{"compound": "clean TiN(100) surface", "system": "reaction [C6H6N]* + WCl5 → Cl* + [C6H6N]WCl4 at a full inhibitor layer of aniline (bound by aniline → C6H6N* + ½ H2; 4.5 per nm²), 1.78 nm² cell, gas at 10 Pa", "method": "transition-state theory on optB88-vdW//r2SCAN+rVV10", "remark": "not checked against measurements; from a constrained structure, not a true saddle; in the adsorbed product the ligand only bridges to the surface; the top may be a constrained point on the way into the layer; with estimated vibrations", "decadic logarithm of the reverse reaction rate constant, k in s⁻¹, at 400 °C": -7.9}